Simulation summary

We ran HSE06 on SrPdBr6 in R-3 (+2% uniaxial strain along [1-100], other dimensions held) and found that its theoretical direct gap E_g,dir is 1.914 eV.
When BaGe3O4 in No. 190 ((10-10) plane strained biaxially by +1.6%) is calculated with GW (G₀W₀@HSE06), the theoretical direct gap E_g,dir is 3.794 eV.
We ran LDA on Al7P2AsSb4 in No. 160 and found that its theoretical direct gap E_g,dir is 0.346 eV.
When Bi4SSeTe4 in Cm is calculated with r²SCAN+rVV10, the theoretical direct gap E_g,dir is 0.914 eV.
We ran B3LYP on Ga4P3Sb in I-42m and found that its theoretical direct gap E_g,dir is 1.966 eV and its median photon energy hν for optical transitions is 5.124 eV.
When Sc6WO12 in R-3 (+1.2% biaxial strain in the (0001) plane) is calculated with DSH, the theoretical direct gap E_g,dir is 5.571 eV.
We ran DD-r²SCANH on CsAgPtF6 in P312 and found that its theoretical direct gap E_g,dir is 6.765 eV.
When Li3SeH in Pm-3m (+1% biaxial strain in the (111) plane) is calculated with HSE06, the theoretical direct gap E_g,dir is 4.976 eV, the E_strain is 0.761 meV per atom and the half-trace of the in-plane stress tensor (compression negative) is 1.102 GPa.
We ran HSE06 on WTl6O12 in No. 148 and found that its theoretical direct gap E_g,dir is 1.372 eV and its median photon energy hν for optical transitions is 5.793 eV.
When C6H4Br2S in P21/c (at 1 GPa) is calculated with SG4, the theoretical direct gap E_g,dir is 2.619 eV.
When C4H5ClN2O4 in P21/c is calculated with revPBE0, the theoretical direct gap E_g,dir is 5.499 eV.
When WTeO6 in No. 65 (+1.6% biaxial strain parallel to (100), zero out-of-plane strain) is calculated with PBE0@PBE, the theoretical direct gap E_g,dir is 3.199 eV.